formula  symmetry  system  functional  remark  result
the reaction Al(dmap)Cl* → AlCl* + dmap* on Al/Cu-terminated η2-CuAl(001) (axes b < c < a)  -  dmap: 1-dimethylamino-2-propoxide  rev-vdW-DF2  DFT didn't follow the whole path  length of the breaking Al-O bond in the transition state 2.98 Å; imaginary frequency of the transition state (magnitude, rigid slab) 61 cm^-1; net Bader charge of the adsorbate at the transition state -0.86 e; zero-point energy contribution to the forward activation barrier -0.04 eV
a-HfO$_2$/1L-WSe$_2$ heterostructure  -  Hf atom (bonded to 5 O at 2.03 to 2.13 Å; 2.0 Å from the defect's centre; 2.3 Å into the amorphous HfO2 from the interface) at an O vacancy (charge 0; 1.5 Å into the amorphous HfO2 from the interface) in a stack  PBEsol ΔSCF on HSE06+D3(BJ) geometries  atoms' shifts narrowly missed their lab check; one small model of the interface; the frozen core made Hf's shifts 21% too large in test molecules  Hf 4f binding energy shift with respect to the same atom without the defect -0.40 eV; initial-state contribution to the Hf 4f core-level shift relative to the same atom without the defect 0.10 eV; final-state component of the Hf 4f CLS vs. the same atom in the defect-free cell -0.50 eV
intermediate in the aqueous oxidation of the Si-Si bond of Si(OH)-Si at a corner of a ten-atom cage cut from silicon and capped with H, as on a (111) face (a cluster model of silicon) by H2O2 with HF  -  3 further explicit waters, etchant at 1 mol/L, its parts already together, multistep oxidation; at this point: adduct  ωB97M-V/SMD//B3LYP-D4  -  Si–Si(leaving group) Wiberg bond index 0.94; intrinsic atomic orbital partial charge on the central silicon atom 0.68 e; IAO atomic charge on the departing Si atom 0.20 e
β-silicon nitride  P6$_3$/m, #176  lead substitutional on silicon, charge -1, spin 1/2, about Cs symmetry, nucleus: Si with 4 N at 1.70 to 1.73 Å, 5.89 Å from the atom with the most spin, mean of 2 alike  r²SCAN on HSE06 geometries  this charge is never the stable one; the isotropic part lacks core polarization  ²⁹Si isotropic hyperfine coupling constant -10.6 MHz; anisotropic HF interaction constant b for ²⁹Si (defined by A∥ = a + 2b) -0.51 MHz
BSG (Si$_{30}$B$_8$O$_{72}$, B:Si = 4:15)  -  reaction B-O + HCl → B-Cl + H-O of one molecule with one B-O bond, for cleavage of an individual 1.36 Å B–O bond chosen for a low-lying transition state, target B bearing 3 O, departing O shared by 1 B and 1 Si, bridging angle 138°  r²SCAN on r²SCAN+rVV10 geometries  barely checked against measurements; the glass is a bond-switching model; probably about 0.2 eV too low, to judge by coupled cluster on molecules; the attacked bond doesn't fully break  TS energy (relative to the isolated molecule and bare glass) 0.75 eV; ΔE‡ relative to the molecule's lowest minimum beside the bond 0.95 eV
adsorbate-free Ag(111) surface  -  ordered monolayer of C6H6O (R-OH → RO* + ½ H2, R = phenyl), 3.97 × 10¹⁴ molecules/cm², 2 per cell  optB88-vdW on rev-vdW-DF2 geometries  not checked against measurements; noisy by about 0.05 eV  work function Φ of the uncoated substrate 4.81 eV
the reaction NH3* → NH2* + H* on Ir(100)  -  -  harmonic transition-state theory on optB88-vdW//rev-vdW-DF2  the same calculation in rev-vdW-DF2 missed its lab check on barriers  log10 k$_f$(200 °C) in s⁻¹ 1.7; log10 k$_f$(300 °C) in s⁻¹ 3.5; log10 k$_f$(400 °C) in s⁻¹ 4.8; base-10 logarithm of the per-site reverse rate constant in s⁻¹ at 300 °C and unit coverages 1.0; log10 of the probability of reaction per surface impingement from the gas at 300 °C -0.7
HfO$_2$/SiO$_2$ on s-Si$_{0.75}$Ge$_{0.25}$(001) (pseudomorphic to Si)  -  O atom (bonded to 1 Si at 1.62 Å and 1 Al at 1.69 Å with an angle of 133°; bonded to the added Al; 0.1 Å into the amorphous SiO2 from the Si0.75Ge0.25/SiO2 interface at the channel's lower face) at a Si dangling bond (backed by two Ge and one O) with Al in place of the Si (charge 0; 0.7 Å into the Si0.75Ge0.25 from the Si0.75Ge0.25/SiO2 interface at the channel's lower face) in a stack  HSE06 ΔSCF  atoms' shifts narrowly missed their lab check; one small model of the interface; the alloy is an ordered stand-in  O 1s binding energy shift with respect to the same atom without the defect -0.60 eV
sapphire (alumina)  -  rhenium substitutional on aluminum, μ$_{tot}$(q = -3) = 1 μB, μ$_{tot}$(q = -4) = 0 μB  HSE06 + one-dimensional multiphonon theory  one charge is never the lowest (negative U); an unsure charge correction; the repulsion is overstated; such values missed their lab check badly, and real capture can be far faster  direct nonradiative multiphonon electron capture cross section at room temperature, initial charge state -3 8.9e-20 cm²; direct nonradiative multiphonon electron capture cross section at T = 150 K, initial charge state -3 2.6e-21 cm²; direct nonradiative multiphonon electron capture cross section at T = 450 K, initial charge state -3 4.3e-19 cm²; direct multiphonon electron capture coefficient at room temperature for the defect in charge state -3 1.7e-12 cm³/s; apparent activation energy for thermally activated electron capture, from σ$_n$(T) near 300 K, capture at charge -3 0.11 eV
amorphous indium gallium zinc oxide with an atomic ratio of In:Ga:Zn = 4:1:1  -  In atom (with a share of the trapped electrons; neighbours O at 2.09, 2.11 and 2.15 Å; nearest metal In at 2.85 Å; 3.78 Å from the defect) at interstitial H (charge -1; as a hydroxyl; nearest metals Ga at 2.4 Å, In at 2.7 Å, In at 2.7 Å, In at 2.9 Å and In at 3.1 Å)  HSE06 ΔSCF on r²SCAN geometries  not checked against measurements; a learned potential made the glass; metals trap two of the electrons, and in HSE06 such forms are almost never as stable as charge +1; includes a lasting rearrangement of the glass; without the cell's charged background, about 0.2 eV higher per unit of positive charge  In 3d core-level binding energy shift relative to the In average in the defect-free film 0.53 eV
hydroxylated wurtzite ZnO(10-10), with 3.0 terminal OH, 3.0 bridging OH and 3.0 H2O per nm²  -  reaction O-H* + MoO2Cl2 → O-MoO2Cl* + HCl (first ligand exchange), 1.34 nm² cell  r²SCAN+rVV10  -  top of the slab's occupied states referenced to vacuum before the step -5.85 eV; slab LUMO energy relative to vacuum before the reaction step -4.08 eV
quartz (silica)  P3$_2$21, #154  copper at an interstitial site neighboring a gallium substitutional on silicon, charge +1, spin 1/2, about C1 symmetry, nucleus: O with 1 Si at 1.64 Å, 1 Cu at 1.85 Å and 1 Ga at 1.91 Å, 1.85 Å from the atom with the most spin  r²SCAN on HSE06 geometries  -  quadrupolar coupling constant χ of oxygen-17 5.07 MHz; N↑ − N↓ in the atom's Voronoi cell 0.095 electrons
amorphous In-Ga oxide (In:Ga = 2:1)  -  O atom (bonded to 2 In and 1 Ga; 3.16 Å from the defect) at an O vacancy with one H 4.4 Å away (charge +1; as H on metal; the missing O was bonded to 1 In and 2 Ga; the metals nearest to the vacant site are Ga at 2.1 Å, Ga at 2.5 Å, In at 2.7 Å, In at 3.1 Å and Ga at 3.2 Å)  HSE06 on r²SCAN geometries  such values missed their lab check; a learned potential made the glass  C_Q (e²qQ/h) of ¹⁷O 5.07 MHz
Be-substituted SiGe (F-43m, Si-site dopant fraction 6.25%, dopant concentration 1.5×10²¹ cm⁻³)  -  ordered alloy, neutral dopants in a periodic supercell, undoped r2SCAN lattice parameters, without SOC  LAK on r²SCAN geometries  not checked against measurements; the Fermi level is uncertain  E$_{VBM}$ − E$_F$ 0.698 eV; E$_{CBM}$ − E$_F$ 1.677 eV
amorphous Ga-Zn oxide (Ga:Zn = 1:1)  -  Ga atom (bonded to 4 O; 3.79 Å from the defect) at an O vacancy (charge 0; the missing O was bonded to 2 Ga and 1 Zn; nearest metals Ga at 1.6 Å, Zn at 1.7 Å, Ga at 2.8 Å, Zn at 3.0 Å and Ga at 3.2 Å)  HSE06 on r²SCAN geometries  such values missed their lab check; a learned potential made the glass; the sign means little, as η is near 1  C_Q(⁷¹Ga) 14.3 MHz
GaP (gallium phosphide)  -  rhodium substitutional on gallium, μ$_{tot}$(q = +1) = 1 μB, μ$_{tot}$(q = 0) = 0 μB  HISS + one-dimensional multiphonon theory with HSE06 coupling  the spin is unsure; a lower electronic state was found; the carrier changes its orbital on the way; such values missed their lab check badly, and real capture can be far faster  direct nonradiative multiphonon hole capture cross section at room temperature, initial charge state 0 1e-15 cm²
gaseous HfCpF3  -  name: (cyclopentadienyl)trifluorohafnium  binary-encounter-Bethe (BEB) theory on G0W0 levels//ωB97X-D3(BJ)  not checked against measurements  Maxwell-averaged electron ionisation rate coefficient ⟨σv⟩ at T$_e$ = 2 eV 2.8e-16 m³/s; Maxwell-averaged electron ionisation rate coefficient ⟨σv⟩ at T$_e$ = 3 eV 2.5e-15 m³/s; Maxwell-averaged electron ionisation rate coefficient ⟨σv⟩ at T$_e$ = 5 eV 1.8e-14 m³/s; Maxwell-averaged electron ionisation rate coefficient ⟨σv⟩ at T$_e$ = 10 eV 1e-13 m³/s
AlN (aluminum nitride)  -  zinc substitutional on aluminum neighboring a silicon substitutional on aluminum, charge +1, spin 1/2, about C1 symmetry, nucleus: Al with 4 N at 1.87 to 1.91 Å, 1.91 Å from the atom with the most spin  DD-PBE0 on HSE06 geometries  the isotropic part lacks core polarization  a$_{iso}$(²⁷Al) -22.8 MHz; ²⁷Al dipolar hyperfine coupling b (A$_∥$ = a$_{iso}$ + 2b) 0.88 MHz
cubic Cu (copper)  Fm$\bar{3}$m, #225  interstitial O paired with V substituting for Cu, 108-site supercell, pair separation 1.80 Å, 4 common host neighbors, O coordinated by 5 Cu  DFT (r2SCAN)  -  d$_{min}$(O-Cu) 2.00 Å
zircon (ZrSiO$_4$)  -  tungsten substitutional on zirconium  hybrid DFT (HSE06)  -  shortest W–O bond length, q = -1 2.10 Å; Δr(W) from the lattice site, q = -1 0.35 Å
oxygen vacancy near the a-SiO$_2$/β-Ga$_2$O$_3$($\bar{2}$01) interface  -  d = 3.0 Å from interface 1 into a-SiO$_2$, local coordination 2 × Si  hybrid DFT (HSE06)  one site in one model; not converged with the cell's size; this method missed its lab check  U_eff = E(q+1) + E(q−1) − 2E(q) at q = +1 -2.80 eV
a shorted capacitor of wurtzite Al0.67Sc0.33N (0001) between Ru-ended RuAl(001) electrodes  -  8 cation planes thick, ordered alloy with zigzag chains of the rarer cation, CsCl-type RuAl strained to fit the film, abrupt single-domain model, polarized from bottom to top, with one N moved from the film's outermost layer into the electrode at the top interface, one per 83 Å², neutral cell  LDA on r²SCAN+rVV10 geometries  not checked against measurements; the electrode is strained by up to 5.5%  N transfer energy from the film into the electrode 2.52 eV
B substituting for Si at the metastable form of the coincidence interface of C54 TiSi2(001) with N-terminated TiN(111)  -  Si-site substitutional, d = 1.1 Å from the interface plane, solute density 1 per 1.38 nm², commensurate at 7:19 surface cells, rotated through 4.2°, TiN lattice strained by -3.1% and -3.6%, axes labelled so a < b < c  DFT (r2SCAN)  not checked against measurements; an idealized interface, with no sites tried inside the TiN; the clean interface may be only metastable  segregation energy relative to a substitutional site in bulk TiSi$_2$ (negative = favorable segregation) -1.29 eV
hexagonal TaSi$_2$ (tantalum disilicide)  P6$_2$22, #180  hafnium diffusing by the vacancy mechanism, substituting for Ta, as a complex with a vacant Ta site  optB86b-vdW on r²SCAN geometries  not checked against measurements; an upper bound; activation energies built on it missed their lab check  migration energy along [001] 5.51 eV; upper bound on the migration barrier for three-dimensional diffusion 5.52 eV; E$_{saddle}$,max (solute hops) − E$_{min}$ (solute–vacancy pair) 4.76 eV